NpO₂F₂ [R-3m], 2D sheet, thickness of 3 layers by HISS => electron affinity χ 5.58 eV
Bi₂S₂Se [Immm], (010) facet, film 11.1 angstroms in thickness by LDA => electron affinity χ 4.58 eV
Hf₂SnS₅Se, 2D sheet by LDA => electron affinity χ 5.77 eV
CoCrO₄ [Cmcm], (110) facet, film 4.5 angstroms in thickness by HSE06 => electron affinity χ 5.43 eV